Computed values

* (10-11) rhombohedral Fe2CoNi2 surface (R-3m, no. 166), 8.6 Å thick: r2SCAN calculated band gap Eg 0.00 eV
* TiBi (P213): HSE12s calculated band gap Eg 0.00 eV
* tetragonal Ti5MoRu4 (P4/mmm, no. 123): HSE06 calculated band gap Eg 0.00 eV
* (110) tetragonal Fe4PtPd2Ni3 surface (P4mm, no. 99), 7.4 Å thick: HSE06 calculated band gap Eg 0.00 eV
* CaAs2 (P21/m), (010) surface, 9.4 Å film: PBEsol calculated band gap Eg 0.00 eV
* tetragonal CsGdTe4 (P4/nbm, no. 125): HISS (remark: doubtful: the k-points may have missed a band edge, or a crossing of bands) calculated band gap Eg 0.77 eV
* orthorhombic Ni2In3Au5Ag2 (Imm2, no. 44): optPBE-vdW calculated band gap Eg 0.00 eV
* RbScO2, film with its surfaces parallel to the (110) planes, around 10 Å in thickness, indices relative to the ordered structure's axes, outermost Rb exchanged for Na: HSE06 calculated band gap Eg 4.12 eV